DFT results

BeAl2B28 [No. 1] by r²SCAN => energy spacing of the two uppermost valence bands 0.41 eV
Nb4Zn2C [No. 227] by r²SCAN => bare plasma frequency ωpl 2.02 eV, root-mean-square Fermi velocity 2.08 ×10⁵ m/s, λ × ρ0 28.1 ×10⁻¹⁶ Ω m²
ZnNb4Te8 [No. 216] by r2SCAN+rVV10 => mean Bader charge on zinc atoms 0.54 e, mean Bader charge on niobium atoms 1.21 e, mean Bader charge on tellurium atoms -0.67 e
Zr2TaNi [No. 123] by r²SCAN => main component Vzz of the EFG tensor at Zr -2.56 ×10²¹ V/m², η of the EFG at Zr 0.00, unsigned quadrupole coupling constant (QCC) of Zr 10.9 MHz, highest NQR transition frequency for Zr 3.27 MHz, main component Vzz of the EFG tensor at Ta 0.67 ×10²¹ V/m², η of the EFG at Ta 0.00